## NiAuSn8 (space group C222), +1.2% biaxial strain in the (100) plane
SevenNet-l3i5 (machine-learned potential) results
mean atomic volume: 25.0 Å3/atom

## cubic CoZrF6
r²SCAN results
remark: doubtful: the run may have ended in a false, metastable or unconverged electronic or spin state
N(E) within ~0.2 eV of E_F: 0.961 states/eV per atom